DFT results

Mg-Zr-Au compound MgZr₂Au₃ [P4/mmm, tetragonal] by LDA (remark: doubtful: it includes the strain energy of another functional's geometry) → ΔHf -0.59 eV/atom